First-principles data

Task: estimate the ωB97M-V/C-PCM//B3LYP-D4 result for the NH3-aided aqueous reaction of water with the SiO2 model cluster Si(OH)2F-OSiH3 that breaks the Si–O bond (3 further explicit waters, etchant at 1 mol/L, associative path) (remark: this method missed its lab check).
Answer: Gibbs energy barrier at 25 °C (largest rise from the reactants or any minimum reached first) 51.6 kJ/mol and log10 of the Eyring rate per bond in s⁻¹ (25 °C, 1 mol/L of etchant) 3.7

Q: What does HSE06 on r2SCAN+rVV10 geometries give for Sc-doped wurtzite GaN with Sc on 50% of cation sites, filling adjacent (0001) planes one after another (stress-free, Ga24Sc24N48 cell) (remark: this method missed its lab check)?
A: The calculated band gap (counting any defect levels) is 3.59 eV.

Q: What does r2SCAN+rVV10 give for a free-standing (111) film of 5 cation layers cut from polar orthorhombic (Pca21) Hf0.5Zr0.5O2 (polar axis c, Hf and Zr in alternate planes, with 1 × (NH2⁻ added on the positive face and H⁺ added on the negative face) per 45 Å² cell) (remark: not checked against measurements)?
A: The polar displacement in the film's middle as a share of the bulk's (along the bulk's direction) is 104 %, the polar displacement of the cations relative to the anions in the film's middle (in-plane magnitude) is 0.241 Å and the polar displacement of the cations relative to the anions in the film's middle (toward the positive face) is 0.177 Å.

Task: estimate the rev-vdW-DF2//r2SCAN+rVV10 result for the reaction H2O(g) → O(surface) + H2(g) on initially bare Ru(10-10), after adsorbing 8.7 O per nm² (0.92 nm² cell) (remark: r2SCAN+rVV10 missed its lab check; r2SCAN+rVV10's magnetism here may be an artefact).
Answer: mean reaction energy (from zero up to this coverage) -0.33 eV

Task: estimate the DFT-HSE06 result for a threefold-coordinated Ge atom with three Ge neighbors close to the interface of Ge(001) with nitrided GeO2 (0.9 Å into the Ge from interface 1) (remark: one site in one model; this method missed its lab check).
Answer: isotropic Ge-73 hyperfine coupling of the atom with the most spin (charge state 0) -154.2 MHz

Q: What does transition-state theory on rev-vdW-DF2//r2SCAN+rVV10 give for the reaction N-H* + MoO2Cl2 → N-MoO2Cl* + HCl at a full inhibitor layer of pinacolborane (bound by HBpin + H* → BC6H12O2* + H2; 1.7 per nm²) on a-Si3N4 slab terminated by NH2 (4.3 nm⁻²) and NH (4.3 nm⁻²) (1.16 nm² cell, gas at 10 Pa) (remark: not checked against measurements; an unconfirmed saddle; its edge-sharing tetrahedra may be unusually reactive; one patch of a glass that a learned potential made; the slab has a lower form; with estimated vibrations)?
A: The log10 of the net rate per site in s⁻¹, ignoring competing reactions (250 °C) is -5.4, the log10 of the net rate per site in s⁻¹, ignoring competing reactions (400 °C) is -4.5 and the log10 of the net rate per site in s⁻¹, ignoring competing reactions (550 °C) is -3.9.

Q: What does RPBE + defect scattering theory give for interstitial O in NiSi (Pnma) (remark: not checked against measurements)?
A: The residual resistivity in the dilute limit (averaged over directions) is 19.8 μΩ cm per at.%.

Task: estimate the DFT-PBEsol result for the band of the bend of NH bonded to three Ga (2 modes per cell) at the reacting site before the step H* + H* → H2(g) (at two bonded surface atoms (Ga-H and N-H)) on otherwise clean GaN(10-10) (1.3 nm² cell) (remark: not checked against measurements; rough, from few k-points).
Answer: infrared intensity (per cell, summed over both in-plane directions) 230 km/mol

Q: What does r2SCAN+rVV10 give for tetragonal (P42/nmc) HfO2:Co with Co at a cation-site fraction of 3.12% and compensating V_O at an O-site fraction of 1.56% (stress-free, one quasi-random Hf31CoO63 cell)?
A: The volume per cation site is 32.97 Å³ and the net spin moment of the cell (from a start with parallel spins) is 3 μB.

Q: What does harmonic transition-state theory on rev-vdW-DF2 give for Al(CH3)3I(ads) → Al(CH3)3(ads) + I(ads) on Al3Sc(111) with mixed Al/Sc termination (remark: this method missed its lab check on barriers)?
A: The log10 of the backward rate constant in s⁻¹ (300 °C, per site at unit coverages) is 8.5.

Task: estimate the ωB97M-V//PBE0-D3(BJ) result for the gas-phase reaction Si(OiPr)4 + H2S → Si(OiPr)3(SH) + iPrOH (remark: not checked against measurements; the barrier from the reactants' complex may be much higher).
Answer: activation enthalpy at 298 K (one step, from separated reactants) 120.9 kJ/mol, Gibbs energy of activation at 298 K and 1 bar (one step, from separated reactants) 172 kJ/mol, Gibbs energy of activation at 500 K and 1 bar (one step, from separated reactants) 206 kJ/mol and Gibbs energy of activation at 700 K and 1 bar (one step, from separated reactants) 239 kJ/mol

Q: What does DFT-HSE06 give for an interstitial Ta atom in c-boron nitride (with the pure elements as reservoirs) (remark: a lower state may be missing; an unsure finite-size correction; the guest may have taken a host atom's site; a hybrid suits this metal reservoir poorly; not checked against measurements)?
A: The formation energy with Fermi level at valence band top (charge +5) is 11.22 eV.

Q: What does LAK on r2SCAN geometries give for an O atom (of a hydroxyl; neighbours Zn at 1.97 Å (which has 4 O), Zn at 2.05 Å (4 O), Zn at 2.06 Å (4 O); H at 0.980 Å; 0.98 Å from the defect) at interstitial H (charge -1; as a hydroxyl; nearest metals Zn at 2.5 Å, Zn at 2.6 Å, Zn at 2.7 Å, Zn at 3.0 Å and Zn at 3.0 Å) in amorphous Ga-Zn-O with Ga:Zn = 1:5 (remark: such values missed their lab check; a learned potential made the glass; it may ionize in a larger cell; metals trap two of the electrons, and in HSE06 such forms are almost never as stable as charge +1)?
A: The quadrupole coupling C_Q of ¹⁷O is -5.74 MHz and the field-gradient asymmetry η is 0.23.

Task: estimate the rev-vdW-DF2//r2SCAN+rVV10 result for the reaction O-H* + HfCl4 → O-HfCl3* + HCl at a full inhibitor layer of ethanol (bound by EtOH + OH* → C2H5O* + H2O; 5.4 per nm²), less one molecule per cell, on OH-terminated amorphous Al2O3 (7.2 OH nm⁻²) (1.11 nm² cell) (remark: not checked against measurements; one patch of a glass that a learned potential made; the slab has a lower form).
Answer: transition-state energy (relative to the separated reactants) -0.29 eV, activation barrier (from the adsorbed state) 0.98 eV, shift of the transition-state energy by the inhibitor (inhibited less uninhibited surface, each at its best site) 1.04 eV, reaction energy (from the separated reactants to the adsorbed products) -0.37 eV and reaction energy (from the separated reactants to the separated products) -0.59 eV

Task: estimate the PBEsol on r2SCAN+rVV10 geometries result for Ca-substituted perovskite SrHfO3 (2 Ca on Sr sites per 8 formula units) (one quasi-random cell, stress-free, space group P21/m, pseudocubic axes a ≤ b ≤ c) (remark: this method missed its lab check).
Answer: optical permittivity along a 4.43, optical permittivity along b 4.42 and optical permittivity along c 4.47

Q: What does RPBE give for a substitutional In atom in copper (Cu) (remark: the same calculation in PBEsol missed its lab check)?
A: The isotropic principal value of the elastic dipole (positive if it expands the crystal) is 8.2 eV.

Task: estimate the RPBE//r2SCAN+rVV10 result for the removal of one surface atom as IrF(g) on F-adsorbed Ir(111) (θ = 11.8 F/nm², initially adsorbate-free surface) (0.76 nm² cell) (remark: not checked against measurements; an upper bound).
Answer: removal energy (at the easiest site found, with any ligands taken from the surface) 5.76 eV

Task: estimate the HSE06 on r2SCAN geometries result for the antiphase boundary with (110) as its boundary plane in indium(III) antimonide (InSb) (F-43m) (after sliding sideways from the ideal structure, under 2% tensile biaxial strain in the plane, repeated every 30 Å) (remark: not checked against measurements; the cell has little or no gap).
Answer: calculated band gap without the fault 0.052 eV

Q: What does DFT-r2SCAN give for the 13 non-hydroxyl O atoms (those within 4 Å of the defect) at interstitial H (charge -1; as a hydroxyl; nearest metals Ga at 2.5 Å, Zn at 2.5 Å, Ga at 2.9 Å, Zn at 2.9 Å and Zn at 3.2 Å) in reduced-density amorphous InGaZnO4 (ρ = 4.75 g cm⁻³) (remark: not checked against measurements; a learned potential made the glass; metals trap two of the electrons, and in HSE06 such forms are almost never as stable as charge +1; includes a lasting rearrangement of the glass; without the cell's charged background, about 0.2 eV higher per unit of positive charge)?
A: The mean initial-state O 1s binding-energy shift (relative to the same atoms without the defect) is -0.12 eV.

Q: What does DFT (LDA) give for Be/Ta co-substituted anatase TiO2 with 1 Be and 2 Ta on the Ti sublattice per 16 f.u. (lowest arrangement found, stress-free, space group P1, the ideal anatase cell's axes a ≤ b) (remark: not checked against measurements; includes local shifts around the defects)?
A: The mean polar displacement of Ti along a is 0.002 Å, the mean polar displacement of Ti along b is 0.012 Å and the mean polar displacement of Ti along c is 0.009 Å.

Q: What does r2SCAN+rVV10 give for an unsupported (001) nanosheet comprising 6 cationic layers of orthorhombic Pca21-HfO2 (polar axis c, 1×2 cell, with 2 × (OH⁻ added on the positive face and H⁺ added on the negative face), doped with 1 Ti for Hf per 52 Å² cell, dopants in the outermost cation layer at the polarization's positive face) (remark: not checked against measurements; sensitive to the arrangement of H; the k-mesh can miss a band edge)?
A: The ionisation energy (polarization's positive face) is 6.83 eV, the ionisation energy (polarization's negative face) is 5.86 eV, the electron affinity (polarization's positive face) is 3.19 eV, the electron affinity (polarization's negative face) is 2.23 eV and the calculated band gap (counting any surface states) is 3.63 eV.

Q: What does harmonic transition-state theory on r2SCAN+rVV10//rev-vdW-DF2 give for the reaction Ni(CH2CHCH2)(Cp)* → Ni(cyclo[CCHCHCHCH])(CH2CHCH2)* + H* on Al/Ni-terminated NiAl(110) precovered with 2.1 CH2CHCH2 per nm² (0.94 nm² cell) (remark: the same calculation in rev-vdW-DF2 missed its lab check on clean surfaces' barriers; may be too fast, as any rise to the separated fragments isn't counted)?
A: The log10 of the forward rate constant in s⁻¹ (200 °C) is 1.6, the log10 of the forward rate constant in s⁻¹ (300 °C) is 3.5, the log10 of the forward rate constant in s⁻¹ (400 °C) is 5.0 and the log10 of the reaction probability per collision from the gas (300 °C, if the layer doesn't block it) is -7.4.

Q: What does r2SCAN+rVV10//rev-vdW-DF2 give for AlF2 on W(110) (remark: the same calculation in rev-vdW-DF2 missed its lab check)?
A: The formation energy (against Al(s), HF(g) and H2(g)) is -4.31 eV.

Q: What does DFT-PBEsol give for Ir3Sn7 (Im-3m) (r2SCAN structure)?
A: The product ρλ of resistivity and mean free path (constant mean free path) is 87.2 ×10⁻¹⁶ Ω m².

Q: What does r2SCAN+rVV10 give for polar orthorhombic Hf0.5Zr0.5O2 (space group 29) with cation-site Gd at 6.25% and compensating O vacancies on 1.56% of the O sublattice ((001) film at +3% biaxial strain, one quasi-random Hf15Zr15Gd2O63 cell, single domain, axis 1 the long one and 3 along the polarization as counted from fluorite) (remark: not checked against measurements)?
A: The elastic constant C11 is 140 GPa, the elastic constant C22 is 325 GPa, the elastic constant C33 is 319 GPa, the elastic constant C23 is 93 GPa, the elastic constant C13 is 40 GPa and the elastic constant C12 is 21 GPa.

Task: estimate the ωB97M-V/C-PCM//B3LYP-D4 with no outer waters result for the conversion of [Ni(C2H8N2)(H2O)4]²⁺ to [Ni(C2H8N2)2(H2O)2]²⁺ in water with uptake of one C2H8N2 and loss of 2 H2O (ligand, in any protonation state: ethylenediamine) (remark: the same calculation in ωB97M-V/SMD missed its lab check).
Answer: log10 of the binding constant at 25 °C 14.2

Task: estimate the HSE06 on r2SCAN geometries result for B_i at the core of the undissociated screw dislocation in silicon (Si) (Fd-3m) (Burgers vector 1/2⟨110⟩, line along ⟨110⟩, core structure: glide set, reconstructed with a double period, one defect per 15.4 Å of line) (remark: the same calculation in r2SCAN missed its lab check).
Answer: binding energy to the dislocation (positive if they attract, Fermi level 0.22 eV above the valence band) 1.65 eV and binding energy to the dislocation (positive if they attract, Fermi level 0.95 eV above the valence band) 2.82 eV

Q: What does DFT-r2SCAN give for titanium monoboride (TiB) (Pnma) (remark: not checked against measurements)?
A: The ballistic conductance per area (across the (111) plane) is 0.851 ×10¹⁵ S/m² and the ballistic conductance per area (mean over all planes) is 0.714 ×10¹⁵ S/m².

Q: What does DFT-r2SCAN give for bcc Nb Σ5 (310)[001] symmetrical tilt grain boundary with Co impurity (one solute atom per 0.86 nm²) (remark: not checked against measurements; the two sides sheared, so it depends on the coverage)?
A: The free-surface segregation energy from a substitutional site in bulk Nb (negative if bound) (solute at its most stable site on either fracture surface) is -0.14 eV.

Q: What does RPBE//r2SCAN+rVV10 give for the removal of one surface atom as PCl3(g) on initially bare InP(110), after adsorbing 5.4 Cl per nm² (1.47 nm² cell) (remark: not checked against measurements; a rebuilt layer, which a real surface needn't reach; an upper bound)?
A: The removal energy (at the easiest site found, with any ligands taken from the surface) is 1.71 eV.

Q: What does rev-vdW-DF2 give for the band of the Mo-O stretch of O bonded to two Hf and Mo (one mode per cell) at the reacting site after the step MoO2Cl2 → MoO2Cl* + Cl* on adsorbate-free (-111) face of monoclinic-phase HfO2 (1.3 nm² cell) (remark: the product may have lower forms)?
A: The mean length of the stretching bonds is 1.855 Å.

Q: What does ωB97M-V//ωB97X-D3(BJ) give for the gas-phase dissociative ionization e⁻ + Ga(acac)2 → Ga(acac) + acac⁺ (rearranged) + 2 e⁻ (acac: acetylacetonato) (remark: not checked against measurements)?
A: The thermochemical threshold energy at 0 K is 10.08 eV.